Task: estimate the MS-B86bl result for bismuth dioxide (I41/amd).
Answer: formation energy -0.78 eV/atom